When isolated fluorine adatom on an unsupported 2H-WSe2 monolayer is calculated with HSE (remark: not checked against measurements), the binding energy of the free neutral atom to the sheet (positive if bound) is 1.18 eV.

We ran r²SCAN+rVV10 on the gold adatom defect on an unsupported 2H-MoS2 monolayer with 2% in-plane biaxial tensile strain (remark: not checked against measurements) and found that its binding energy of the free neutral atom to the sheet (positive if bound) is 1.06 eV.